- trirutile cobalt(II) antimonate: DFT (r2SCAN) net spin moment 0.33 μB/atom
- Tl2Pt(CN)4 (P-1): DFT (r2SCAN) net spin moment 0.00 μB/atom